DFT results

With r2SCAN+rVV10, we obtain for the reaction Hf(NMe2)4 → C8H23HfN4* + H* (by C-H scission; Hf(NMe2)4 = tetrakis(dimethylamido)hafnium) at a full inhibitor layer of 1-hexene (bound by BuCHCH2 → C6H11* + ½ H2; 4.4 per nm²) on clean (0001) surface of ruthenium (1.57 nm² cell) (remark: the inhibitors move aside, over an unknown barrier) a reacting C-H distance at the transition state of 1.58 Å, a reacting H-Ru distance at the transition state of 2.75 Å and a reacting C-Ru distance at the transition state of 2.34 Å. Calculations on the reaction MoO2(acac)* + H2 → MoHO(OH)(acac)* on amorphous TiO2 with 4.1 OH per nm², carrying the product of O-H* + MoO2(acac)2 → O-MoO2(acac)* + Hacac (1.46 nm² cell) with r2SCAN+rVV10 (remark: not checked against measurements; one patch of a glass that a learned potential made; the precursor's own reaction is doubtful) yield an activation barrier (from the adsorbed state) of 1.97 eV, a transition-state energy (relative to the separated reactants) of 1.84 eV and a reaction energy (from the separated reactants to the adsorbed products, with the surface annealed) of 0.80 eV. With transition-state theory on r2SCAN+rVV10, we obtain for the reaction Ta(NtBu)(NMe2)3 → C10H26N4Ta* + H* (by C-H scission; Ta(NtBu)(NMe2)3 = (tert-butylimido)tris(dimethylamido)tantalum) at a full inhibitor layer of butanethiol (bound by BuSH → C4H9S* + ½ H2; 5.9 per nm²), less one molecule per cell, on bare Mo(110) (1.54 nm² cell, gas at 10 Pa) (remark: not checked against measurements; from a constrained structure, not a true saddle; with estimated vibrations) a log10 of the reaction probability per collision (250 °C) of -34.7. Calculations on the reaction [C6H6N]* + HfCl4 → Cl* + [C6H6N]HfCl3 at a full inhibitor layer of aniline (bound by aniline → C6H6N* + H*; 2.7 per nm²), less one molecule per cell, on Al2O3 (amorphous, bare surface) (1.11 nm² cell) with optB88-vdW//r2SCAN+rVV10 (remark: not checked against measurements; from a constrained structure, not a true saddle; one patch of a glass that a learned potential made; the products lie above the transition state) yield a transition-state energy (relative to the separated reactants) of -0.21 eV. Calculations on the initial uptake of MoO2Br2 with no inhibitor on RuO2/Ru(0001) with a disordered oxide layer carrying 3.8 OH per nm² (model native Ru oxide) vs a-SiO2 (4.1 OH nm⁻²) (precursor at 10 Pa) with transition-state theory on r2SCAN+rVV10 (no better than guessing on published processes) (remark: this method missed its lab check on sticking probabilities; first steps on ideal surfaces, not a film's selectivity; one patch of a glass that a learned potential made; the limits are for a further step that takes 1 s or no time; the slab has a lower form; this approach missed its lab check on selectivity) yield a lower limit of log10 of the uptake rate on oxidised Ru over that on SiO2 (250 °C) of 2.2, a lower limit of log10 of the uptake rate on oxidised Ru over that on SiO2 (400 °C) of 2.8, a lower limit of log10 of the uptake rate on oxidised Ru over that on SiO2 (550 °C) of 3.2, a upper limit of log10 of the uptake rate on oxidised Ru over that on SiO2 (250 °C) of 4.6, a upper limit of log10 of the uptake rate on oxidised Ru over that on SiO2 (400 °C) of 4.7 and a upper limit of log10 of the uptake rate on oxidised Ru over that on SiO2 (550 °C) of 4.7. With r2SCAN+rVV10, we obtain for the reaction Hf(NMe2)4 → C8H23HfN4* + H* (by C-H scission, on the surface's metal atoms; Hf(NMe2)4 = tetrakis(dimethylamido)hafnium) at a full inhibitor layer of (dimethylamino)trimethylsilane (bound by SiMe3(NMe2) → SiC5H14N* + ½ H2; 1.9 per nm²) on distorted cubic TaN(100), bare (1.54 nm² cell) (remark: its electronic state is in doubt; the ideal slab's distortion is peculiar to this cell) a reacting C-H distance at the transition state of 1.57 Å, a reacting H-Ta distance at the transition state of 1.83 Å and a reacting C-Ta distance at the transition state of 2.48 Å. Calculations on the reaction [C6H6N]* + GaCl3 → Cl* + [C6H6N]GaCl2 at a full inhibitor layer of aniline (bound by aniline + OH* → C6H6N* + H2O; 4.2 per nm²), less one molecule per cell, on OH-terminated amorphous HfO2 (6.7 OH nm⁻²) (1.19 nm² cell, gas at 10 Pa) with transition-state theory on ωB97M-V//r2SCAN+rVV10 (remark: not checked against measurements; from a constrained structure, not a true saddle; in the adsorbed product the ligand only bridges to the surface; one patch of a glass that a learned potential made; with estimated vibrations) yield a log10 of the net rate per site in s⁻¹, ignoring competing reactions (150 °C) of 4.2, a log10 of the net rate per site in s⁻¹, ignoring competing reactions (250 °C) of 4.2 and a log10 of the net rate per site in s⁻¹, ignoring competing reactions (350 °C) of 4.1. With r2SCAN+rVV10, we obtain for (dimethylamino)trimethylsilane adsorbed on bare β-Mo2N(001) (1.44 nm² cell) (remark: not checked against measurements; r2SCAN+rVV10's magnetism here may be an artefact; the slab has a lower form) a molecular adsorption energy (negative if bound) of -1.63 eV. Calculations on the reaction Y(MeCp)3 → C18H20Y* + H* (by C-H scission, on the surface's metal atoms; Y(MeCp)3 = tris(methylcyclopentadienyl)yttrium) on clean TiN (100) facet (1.16 nm² cell, gas at 10 Pa) with transition-state theory on r2SCAN+rVV10 (remark: this method missed its lab check on sticking probabilities) yield a Arrhenius activation energy of the reaction from the adsorbed state (250 °C) of 0.90 eV, a log10 of the prefactor of the reaction from the adsorbed state in s⁻¹ (250 °C) of 13.1, a log10 of the rate constant of the reaction from the adsorbed state in s⁻¹ (250 °C) of 4.4, a log10 of the reverse rate constant in s⁻¹ (250 °C) of 1.8 and a log10 of the reaction probability per collision (250 °C) of -3.5. With transition-state theory on optB88-vdW//r2SCAN+rVV10, we obtain for H2O adsorbed on a full inhibitor layer of acetylacetone (enol) (bound by Hacac → C5H7O2* + ½ H2; 2.7 per nm²) on bare Co(0001) (1.47 nm² cell, gas at 10 Pa) (remark: r2SCAN+rVV10 missed its lab check on layers' densities and losses) a log10 of the equilibrium fractional coverage by the intact molecule, ignoring reactions (250 °C) of -7.3. With transition-state theory on r2SCAN+rVV10, we obtain for the reaction C2F3O* + H2 → C2HF3O + H* at a full inhibitor layer of CF3COOH (bound by CF3COOH → C2OF3* + O* + ½ H2; 3.4 per nm²) on clean (110) surface of tungsten (1.48 nm² cell, gas at 10 Pa) (remark: this method missed its lab check on layers' densities and losses) a log10 of the reverse rate constant in s⁻¹ (250 °C) of 10.6, a Arrhenius activation energy of desorption of the gaseous product (250 °C) of 2.26 eV, a log10 of the prefactor of desorption of the gaseous product in s⁻¹ (250 °C) of 18.9, a log10 of the rate constant of desorption of the gaseous product in s⁻¹ (250 °C) of -2.9 and a log10 of the reaction probability per collision (250 °C) of -15.0. Calculations on the reaction Ru(EtCp)2 → C14H17Ru* + H* (by C-H scission, on the surface's metal atoms; Ru(EtCp)2 = bis(ethylcyclopentadienyl)ruthenium) on clean β-Mo2N-type tetragonal W2N(001) (1.46 nm² cell) with r2SCAN+rVV10 (remark: crowded by its periodic images; the slab has a lower form) yield a C-H distance at the transition state (a bond that the reaction breaks) of 1.52 Å, a lower bound on the transition state's imaginary frequency of 898 cm-1 and a zero-point correction to the transition-state energy (relative to the separated reactants) of -0.36 eV.